Calculated properties

| Formula | Space group | System | experiment | Theory | Result |
|---|---|---|---|---|---|
| TiAsS4 | P2/m | - | - | HSE06+D3(BJ) | density of states within about 0.2 eV of the Fermi level 0.220 states/eV per atom |
| Fe5Co2Ni | I4/mmm | -1% isotropic strain within the (001) plane | - | r2SCAN | density of states within about 0.2 eV of the Fermi level 0.577 states/eV per atom; spin polarisation near the Fermi level -55.83 %; largest spin moment on one atom 2.980 μB; energy relative to the unstrained cell 1.867 meV/atom; mean in-plane stress, positive in tension -2.714 GPa |
| Ta2Ti3 | C2/m | - | - | PBEsol | density of states within about 0.2 eV of the Fermi level 1.840 states/eV per atom |
| Heusler MnCo2Si | Fm-3m | +1.2% isotropic strain within the (001) plane | unstrained MnCo2Si (Heusler, Fm-3m): ordered moment 3.57 μB (for Mn) | PBEsol+SOC | density of states within about 0.2 eV of the Fermi level 0.303 states/eV per atom; largest spin moment on one atom 2.945 μB; largest orbital moment on one atom, in size 0.027 μB |
| SrCa4Ag5 | P4/mmm | +1% biaxial strain in the (001) plane | - | r2SCAN+SOC | density of states within about 0.2 eV of the Fermi level 0.679 states/eV per atom |
| Rh4Fe | R-3m | at 12 GPa | - | PBEsol+SOC | density of states within about 0.2 eV of the Fermi level 1.242 states/eV per atom; largest spin moment on one atom 2.382 μB; largest orbital moment on one atom, in size 0.069 μB |
| V3Ag | Pm-3m | - | - | LDA | density of states within about 0.2 eV of the Fermi level 1.599 states/eV per atom; mean Fermi velocity 2.542 10⁵ m/s |
| cubic perovskite BaPbO3 | - | - | - | vdW-DF-C09 | density of states within about 0.2 eV of the Fermi level 0.454 states/eV per atom |
| Cu2Se3 | Cmcm | - | - | vdW-DF-cx | density of states within about 0.2 eV of the Fermi level 0.507 states/eV per atom |
| CoMoAs2 | P63/mmc | - | - | r2SCAN-L | density of states within about 0.2 eV of the Fermi level 0.532 states/eV per atom |
| Ta2AuAl | I4/mmm | - | - | LDA | density of states within about 0.2 eV of the Fermi level 0.577 states/eV per atom; mean Fermi velocity 4.605 10⁵ m/s |
| SmIr3B | Pm-3m | - | - | mBEEF | density of states within about 0.2 eV of the Fermi level 1.998 states/eV per atom; spin polarisation near the Fermi level 75.78 %; largest spin moment on one atom 5.238 μB |
| Zr2CoNiSi2 | C2/m | under uniaxial strain of -1.5% in the [100] direction | - | OFR2 | density of states within about 0.2 eV of the Fermi level 0.565 states/eV per atom |
| YIrIn | C2/m | on the lattice of YCoIn | - | r2SCAN | density of states within about 0.2 eV of the Fermi level 0.582 states/eV per atom; shear modulus (Hill average) 32.95 GPa; Young's modulus (Hill average) 91.31 GPa; Poisson's ratio (Hill average) 0.386; longitudinal speed of sound in a polycrystal 4.071 km/s; transverse speed of sound in a polycrystal 1.757 km/s |
| WMo2O6 | C222 | - | - | r2SCAN | density of states within about 0.2 eV of the Fermi level 0.636 states/eV per atom |
| MgAuAs | P63/mmc | fixed MgAuP cell | - | sX-LDA | density of states within about 0.2 eV of the Fermi level 0.140 states/eV per atom |